DFT results

1. amorphous In-Ga-Zn-O (In:Ga:Zn = 4:2:3), O atom (neighbours Zn at 1.97 Å (which has 4 O), Zn at 1.99 Å (4 O), In at 2.16 Å (6 O), In at 2.24 Å (6 O); H at 2.16 Å; 2.16 Å from the defect) at interstitial H (charge 0; as H on metal; nearest metals Zn at 1.8 Å, Ga at 2.6 Å, Zn at 2.8 Å, In at 2.8 Å and In at 3.1 Å): HSE06 on r²SCAN geometries (remark: a learned potential made the glass; the structure isn't a minimum in HSE06; this form is never the stable one in HSE06) site-projected s spin magnetisation (PAW sphere) 0.009 electrons, p component of the local spin magnetization in the PAW sphere 0.128 electrons
2. complex of MoH(O)2I with AlH2I formed when MoO2I2 and AlH3 exchange ligands in the gas phase, total electron spin 0: ωB97X-D3(BJ) r(Al–I) for the bond made in the reaction 2.72 Å, MBO(Al–I) for the bond formed during the reaction 0.45
3. amorphous In-Ga-Zn-O (In:Ga:Zn = 3:2:1), H atom (neighbours In at 1.86 Å (which has 5 O), In at 2.27 Å (5 O); nearest O at 2.73 and 2.73 Å) at an O vacancy holding one H (charge +1; as H on metal; the missing O was bonded to 3 In and 1 Ga; nearest metals Ga at 2.1 Å, In at 2.2 Å, In at 2.3 Å, In at 2.6 Å and Zn at 3.6 Å): LAK on r²SCAN geometries (remark: such values missed their lab check, which had only other elements; a learned potential made the glass) C_Q(²H) 0.036 MHz, electric field gradient asymmetry parameter 0.26
4. the reaction CF3* → CF2* + F* on Ir(111): rev-vdW-DF2 d_TS(C-F), breaking bond 1.81 Å, TS imaginary mode frequency with a frozen slab (absolute value) 268 cm^-1, net charge on the adsorbate at the saddle point (Bader partitioning) -0.46 e, ZPE correction to the forward barrier -0.04 eV
5. diamond cubic Si (Fd-3m), defect pair of interstitial Cl and a substitutional Sb impurity, spin magnetic moments of 1 and 0 μB in charge states +1 and 0, respectively, metastable in charge state +1: HSE06 (remark: it has rearranged away from the named sites; one charge is never the lowest (negative U); the pair isn't bound at some charges; such values missed their lab check) emission bandwidth at 0 K for electron capture by a center of charge +1 0.09 eV, emission FWHM at 0 K for hole capture in charge state 0 0.09 eV
6. amorphous InGaZnO4 of low density (5.24 g/cm³), O atom (bonded to 2 In and 2 Zn; 3.50 Å from the defect) at an O vacancy holding one H (charge +1; as H on metal; the missing O was bonded to 2 In, 1 Ga and 1 Zn; nearest metals Ga at 1.8 Å, Zn at 2.0 Å, In at 2.5 Å, In at 3.1 Å and In at 3.7 Å): r²SCAN (remark: such values missed their lab check; a learned potential made the glass; the sign means little, as η is near 1) oxygen-17 quadrupolar coupling C_Q -1.19 MHz, electric field gradient asymmetry parameter 0.98
7. amorphous SiCN:H with a hydrogen content of 39 at.% (simulation cell Si36N22C28H54), reaction Si-H + HCl → Si-Cl + H2 of one molecule with one Si-H bond, at one 1.5 Å bond picked for a low product, with the attacked Si bonded to 1 H, 1 N and 2 C, and the leaving H to 1 Si: r²SCAN on r²SCAN+rVV10 geometries (remark: barely checked against measurements; the glass is a bond-switching model; probably about 0.2 eV too low, to judge by coupled cluster on molecules) energy of the activated complex relative to the free gas and the bare glass 1.13 eV, E_TS − E(lowest state of the molecule beside the bond) 1.30 eV
8. single Co adatom on 0.25 ML I/Co(0001): transition-state theory on r²SCAN+rVV10 (remark: not checked against measurements; the added element's arrangement is assumed; the prefactor is assumed, and may be tenfold off) surface-diffusion hop rate per path, lowest-barrier direction, 25 °C 5.5e+08 s⁻¹, surface-diffusion hop rate per path, lowest-barrier direction, 100 °C 4.5e+09 s⁻¹, surface-diffusion hop rate per path, lowest-barrier direction, 250 °C 5.3e+10 s⁻¹, surface-diffusion hop rate per path, lowest-barrier direction, 400 °C 2.2e+11 s⁻¹
9. 2H-AlN, substitutional Au impurity at the Al site, q = +1, S = 3/2, n_def = 1×10²⁰ cm⁻³, without phonon–carrier scattering, orientational average: PBEsol (partly with r²SCAN force constants) + T-matrix and Boltzmann transport (remark: the same calculation in r2SCAN missed its lab check on dopants that give free carriers; the defect's scattering is probably a little low; leaves out scattering by the defect's spin or reorientation; from a small supercell, whose images affect the defect strongly) 200 K lattice thermal conductivity 130 W/m·K, 400 K lattice thermal conductivity 89.9 W/m·K, 600 K lattice thermal conductivity 67.2 W/m·K
10. reaction MoCpCl2* → MoCl2* + (Cp)* on Mo(110): RPBE//rev-vdW-DF2 (remark: only an estimate, as no saddle converged) reaction barrier measured from the adsorbed reactant 1.11 eV
11. aqueous oxidation of the Si-Si bond of SiH2-SiH2 in the ring SiH2(SiH2)5 (a cluster model of amorphous silicon) by HO2⁻, microsolvated by 3 additional H2O, c(etchant) = 1 mol/L, oxidation in multiple steps: ωB97M-V/C-PCM//B3LYP-D4 (remark: this method missed its lab check) G(reactant complex) − G(separated reactants) at 25 °C 24.5 kJ mol⁻¹, first transition-state free energy referenced to the reactants at infinite separation (silicon–oxygen bond formation, 25 °C) 29.9 kJ mol⁻¹, ΔG of the adduct intermediate with respect to the separate reactants at 25 °C 8.8 kJ mol⁻¹, ΔG(TS2) vs. separated reactants (Si–O formation, Si–Si and O–O scission, H transfer, 25 °C) 42.4 kJ mol⁻¹, free energy of the product complex with respect to the isolated reactants at 25 °C -485.8 kJ mol⁻¹
12. gas-phase dissociative ionization e⁻ + Mg(SMe)2 → Mg(SMe) + SMe⁺ + 2 e⁻: PBE0-D3(BJ)//ωB97X-D3(BJ) (remark: not checked against measurements) thermodynamic energy threshold E_thr at 0 K 12.16 eV
13. the reaction Ru(PF3)4* → Ru(PF3)3* + PF3* on Al-terminated RuAl(100): harmonic transition-state theory on optB88-vdW//rev-vdW-DF2 (remark: the same calculation in rev-vdW-DF2 missed its lab check on barriers) lg(k_fwd/s⁻¹) at 200 °C 2.6, lg(k_fwd/s⁻¹) at 300 °C 4.5, lg(k_fwd/s⁻¹) at 400 °C 5.8
14. GaAs (P63mc), extrinsic stacking fault on (0001), repeated every 56 Å: r²SCAN (remark: not checked against measurements; a shift away from the gap comes only from the repetition) computed bandgap narrowing 0.005 eV, ΔE_v relative to the perfect crystal -0.010 eV, E_CBM − E_CBM(perfect crystal) -0.015 eV
15. reaction C2F5(g) → C2F4(g) + F(g), parent molecule: pentafluoroethyl radical: ωB97M-V//ωB97X-D3(BJ) (remark: not checked against measurements) bond strength (BDE, 0 K) 3.11 eV
16. 3C-SiC (F-43m), defect pair of a substitutional B impurity at the Si site and a substitutional B impurity at the C site, ground-state configuration in each charge state: HSE06 (remark: not checked against measurements) ε(0/-1) − E_v 1.52 eV, pressure derivative of the (0/-1) level position above the valence-band maximum -7 meV/GPa, d[E_C − ε(0/-1)]/dP 4 meV/GPa
17. bare TiN(100), reaction MoCl5 → MoCl4* + Cl* at a full inhibitor layer of benzenethiol (bound by PhSH → C6H5S* + ½ H2; 2.8 per nm²), less one molecule per cell,, 1.78 nm² cell, gas at 10 Pa: transition-state theory on optB88-vdW//r²SCAN+rVV10 (remark: not checked against measurements; an unconfirmed saddle; the inhibitors move aside, over an unknown barrier; the product can fall back, so it assumes a further step that takes 1 s; with estimated vibrations) log₁₀ of the net reaction rate per surface site (s⁻¹) at 250 °C, side reactions ignored -6.4, log₁₀ of the net reaction rate per surface site (s⁻¹) at 400 °C, side reactions ignored -4.9, log₁₀ of the net reaction rate per surface site (s⁻¹) at 550 °C, side reactions ignored -3.9
18. clean w-ZnO(10-10), reaction ZnCl2(PMe3)* + 2 H* (on O) → Zn vacancy holding 2 H + ZnCl2(PMe3)(g) at a top Zn atom (originally bonded to 3 O), 1.34 nm² slab cell: HSE06-D3(BJ)//r²SCAN+rVV10 (remark: not checked against measurements; a state may be metastable) energy to desorb the etch product 3.47 eV
19. amorphous In-Zn oxide (In:Zn = 1:2), Zn atom (bonded to 4 O at 1.92 to 2.05 Å), defect-free, quenched sample 2: r²SCAN (remark: such values missed their lab check; a learned potential made the glass) QCC C_Q for Zn-67 28.8 MHz, electric field gradient asymmetry parameter 0.60
20. oxygen vacancy with incorporated nitrogen near the interface between amorphous HfO2 and the amorphous InGa3Zn2O8 beneath it, within non-crystalline HfO2, 0.1 Å from interface no. 2: HISS (remark: one site in one model; includes a wider rearrangement of the stack; its depth differs with its charge; the same calculation in HSE06 missed its lab check) ε(+4/+1) − E_VBM, a-InGa3Zn2O8 2.54 eV
21. gas-phase reaction Zr(OMe)4(OH2) → Zr(OMe)4 + H2O: a collision-limit estimate on ωB97M(2)//PBE0-D3(BJ) (remark: not checked against measurements) common logarithm of an upper bound on the high-pressure-limit rate constant in s⁻¹ at 200 °C 12.2, common logarithm of an upper bound on the high-pressure-limit rate constant in s⁻¹ at 300 °C 12.9
22. clean monoclinic HfO2(-111), ordered monolayer of the thiol C11H22S (R-SH → RS* + H*, R = undec-10-enyl, H* on a surface anion), packing density 4.58 molecules/nm², 2 per supercell: optB88-vdW on rev-vdW-DF2 geometries (remark: not checked against measurements; protons moved, so the layer isn't quite the equation's product) energy change per molecule on reaction of the gas with the uncoated surface (negative if energy is released) -2.34 eV
23. alpha-Al2O3 (R-3c), C on O's site, in its lowest form at each charge: HSE06 (remark: the supercell may bias an open shell's anisotropy; not checked against measurements) rate of change of the formation energy with equibiaxial tensile strain in (001), charge -1, Fermi level at the top of the valence band -261 meV/%, minimum ∂E_form/∂ε over orientations, uniaxial tension along [100] with lateral relaxation, charge state -1, Fermi level at E_v -109 meV/%, formation energy change per unit tensile strain under [100] uniaxial stress, highest value over orientations, q = -1, E_F at the valence band maximum -83 meV/%
24. N2 adsorbed on bare cubic TaN(100), distorted, coverage 0.65 per nm², intact: vdW-DF2 (remark: the same calculation in r2SCAN+rVV10 missed its lab check; may be bound too weakly, as the slab may not have reached its lower form; the thin slab distorts; the surface is metastable, as it has a lower form) E_slab+ads − E_slab − E_ads,free -0.09 eV